{"formula": "ZrTi7N4", "sg": "Amm2", "case": "neutral N vacancy (site 1 of 3), 24-atom cell", "xc": "LDA", "DOS near E_F (about ±0.4 eV) [states/eV per atom]": 0.673}
{"formula": "Se4SnTi", "sg": "P-3m1", "xc": "LDA", "DOS near E_F (about ±0.4 eV) [states/eV per atom]": 0.307, "G_H [GPa]": 22.36, "Young's modulus (Voigt–Reuss–Hill average) [GPa]": 56.75, "c11 [GPa]": 123.8, "c12 [GPa]": 32.21, "c13 [GPa]": 18.71}
{"formula": "BiBr2P2V", "sg": "Pm", "xc": "r2SCAN", "DOS near E_F (about ±0.4 eV) [states/eV per atom]": 0.357, "spin polarization ratio near the Fermi energy [%]": 40.52, "maximum site-projected spin moment [μ_B]": 0.786}
{"formula": "beta-nickel monosulfide", "xc": "r²SCAN+rVV10", "DOS near E_F (about ±0.4 eV) [states/eV per atom]": 0.502}
{"formula": "Mo3RuSi8", "sg": "Cmmm", "case": "neutral Mo-site vacancy (site 1 of 2), 24-atom cell", "xc": "r2SCAN", "DOS near E_F (about ±0.4 eV) [states/eV per atom]": 0.338}
{"formula": "HfN3TiZr", "sg": "P3m1", "case": "neutral Ti antisite on the Hf site, 24-atom cell", "xc": "PBEsol", "DOS near E_F (about ±0.4 eV) [states/eV per atom]": 0.360}
{"formula": "Co4Si4TiV3", "sg": "Pm", "xc": "r2SCAN", "DOS near E_F (about ±0.4 eV) [states/eV per atom]": 0.654}
{"formula": "Al3As2Ga3N3P", "sg": "P31m", "case": "substitutional Zn on the Ga site (3-fold site), 1 in 9", "xc": "r2SCAN", "DOS near E_F (about ±0.4 eV) [states/eV per atom]": 0.123}
{"formula": "ordered Ge1.25Si0.75C", "sg": "Pm", "xc": "GFN1-xTB (tight binding)", "DOS near E_F (about ±0.4 eV) [states/eV per atom]": 0.065}
{"formula": "NiAs-type chromium monotelluride", "xc": "LDA", "DOS near E_F (about ±0.4 eV) [states/eV per atom]": 0.573, "spin polarization ratio near the Fermi energy [%]": 52.06, "maximum site-projected spin moment [μ_B]": 4.049, "measured": "ordered moment 2.45 μB (NiAs type, for Cr)"}
{"formula": "TiSnS2Se2", "sg": "P2/m", "case": "Al substituting for Sn, 1 in 4", "xc": "PBE+D3(BJ)", "DOS near E_F (about ±0.4 eV) [states/eV per atom]": 0.292}
{"formula": "SSiTh", "sg": "I4/mmm", "case": "substitutional As on the Si site, 1 in 10", "xc": "LDA", "DOS near E_F (about ±0.4 eV) [states/eV per atom]": 0.239}
{"formula": "ordered Sn0.3125Ge0.6875", "sg": "Pmm2", "xc": "PBE", "remark": "doubtful", "DOS near E_F (about ±0.4 eV) [states/eV per atom]": 0.068}
{"formula": "IrPt3Si4", "sg": "Pm", "case": "Zn substituting for Si (site 4 of 4), 1 in 16", "xc": "PBE", "DOS near E_F (about ±0.4 eV) [states/eV per atom]": 0.224}
{"formula": "Pd2AuAgCu2Sn2", "sg": "Pm", "xc": "WC", "DOS near E_F (about ±0.4 eV) [states/eV per atom]": 0.352, "Pd3AgCu2Sn2–Au3AgCu2Sn2 mixing energy (Pm endmembers as reference) [meV per atom]": 5.794}
{"formula": "NiZr2", "sg": "I4/mcm", "case": "neutral Ni-site vacancy, 24-atom cell", "xc": "r2SCAN", "DOS near E_F (about ±0.4 eV) [states/eV per atom]": 0.977}
{"formula": "C2HfNb", "sg": "Pmmn", "case": "neutral Hf-site vacancy, 32-atom cell", "xc": "PBE", "DOS near E_F (about ±0.4 eV) [states/eV per atom]": 0.269}
{"formula": "Nb2O8TaTi", "sg": "Pmmm", "xc": "optB86b-vdW", "DOS near E_F (about ±0.4 eV) [states/eV per atom]": 0.530, "spin polarization ratio near the Fermi energy [%]": 13.67, "maximum site-projected spin moment [μ_B]": 0.351}
{"formula": "C2SiV", "sg": "P3m1", "xc": "PBE", "DOS near E_F (about ±0.4 eV) [states/eV per atom]": 0.450}
{"formula": "zeta-C3Nb4", "case": "substitutional B on the C site (site 2 of 2), 1 in 12", "xc": "r2SCAN", "DOS near E_F (about ±0.4 eV) [states/eV per atom]": 0.371}
{"formula": "NiPt3Si4", "sg": "Pm", "case": "substitutional Ga on the Pt site (site 1 of 3), 8.33% Ga", "xc": "PBE", "DOS near E_F (about ±0.4 eV) [states/eV per atom]": 0.319}
{"formula": "HgTi3", "sg": "Pm-3m", "case": "substitutional Cd on the Hg site, 1 in 8", "xc": "LDA", "DOS near E_F (about ±0.4 eV) [states/eV per atom]": 1.309}
{"formula": "NbS4W", "sg": "Pmma", "xc": "r²SCAN+rVV10", "DOS near E_F (about ±0.4 eV) [states/eV per atom]": 0.439}
{"formula": "ZrSSe", "sg": "P-6m2", "case": "neutral Se vacancy, 24-atom cell", "xc": "GFN1-xTB (tight binding)", "remark": "doubtful: it relaxed to a cell whose proportions differ from the given one's by over 8%", "DOS near E_F (about ±0.4 eV) [states/eV per atom]": 0.652}
{"formula": "WN", "sg": "P63mc", "case": "(10-10) surface, 10.1 Å film", "xc": "optB86b-vdW", "DOS near E_F (about ±0.4 eV) [states/eV per atom]": 0.619}
{"formula": "Ba2IrO4", "sg": "I4/mmm", "case": "neutral Ba self-interstitial, 35-atom cell", "xc": "LDA", "remark": "doubtful", "DOS near E_F (about ±0.4 eV) [states/eV per atom]": 0.310}
{"formula": "CNTi2", "sg": "Amm2", "case": "neutral N-site vacancy (site 3 of 3), 24-atom cell", "xc": "PBEsol", "DOS near E_F (about ±0.4 eV) [states/eV per atom]": 0.308}
{"formula": "CGeHfW", "sg": "R3m", "xc": "LDA", "DOS near E_F (about ±0.4 eV) [states/eV per atom]": 0.369}
{"formula": "triiron aluminide", "sg": "Fm-3m", "case": "neutral Fe-site vacancy (next to 8 Fe), 32-atom cell", "xc": "r²SCAN+rVV10", "DOS near E_F (about ±0.4 eV) [states/eV per atom]": 0.676, "spin polarization ratio near the Fermi energy [%]": -47.76, "total spin moment m_s of the cell [μ_B]": 57.45, "maximum site-projected spin moment [μ_B]": 2.796}
{"formula": "HfN6Ti2Zr3", "sg": "P-3m1", "case": "neutral Ti-site vacancy, 48-atom cell", "xc": "PBEsol", "DOS near E_F (about ±0.4 eV) [states/eV per atom]": 0.320}
{"formula": "Ba5Si3", "sg": "P4/ncc", "xc": "r²SCAN+SOC", "DOS near E_F (about ±0.4 eV) [states/eV per atom]": 0.489}
{"formula": "Hf3S2Se2Te2", "case": "neutral Te-site vacancy in a sheet, 27-atom cell", "xc": "PBE", "DOS near E_F (about ±0.4 eV) [states/eV per atom]": 0.306}